Fr1 H3 Rb2 [No. 164] | r2SCAN+rVV10 | energy above the ground-state hull 6 meV atom⁻¹ | ρ_calc 3.87 g/cm3 | SOC-corrected formation energy -0.257 eV atom⁻¹